Calculated properties

Calculations on a Ga atom (bonded to 4 O at 1.82 to 1.87 Å) in amorphous InGaZnO4 generated with a cooling rate of 3 K/ps (defect-free, quenched sample 5) with r2SCAN (remark: such values missed their lab check; a learned potential made the glass) yield a quadrupole coupling C_Q of ⁷¹Ga of -10.0 MHz and a field-gradient asymmetry η of 0.26.